DFT results

Zr3Ni4Si2 (P-62m) was studied in r2SCAN meta-GGA, where its Zr-site Vzz equals -2.15 ×10²¹ V/m², its η of the EFG at Zr equals 0.38, its Zr NQCC (absolute value) equals 9.17 MHz, its position of the highest-frequency peak in the zirconium NQR spectrum equals 2.68 MHz, its Si-site Vzz equals -1.60 ×10²¹ V/m² and its η of the EFG at Si equals 0.00.